formula, system, functional, remark, "relative electronic energy of TS1 (Si–O bond forming, separated reactants = 0) [kJ/mol]"
the aqueous cleavage of the Si-C bond of SiF3-CH(SiH3)2 (a cluster model of SiC or SiCO) by OH⁻, "3 further explicit waters, etchant at 1 mol/L, associative path", ωB97M-V/SMD//B3LYP-D4, "this method missed its lab check; no saddle was found, so a constrained structure stands in for it", -26.7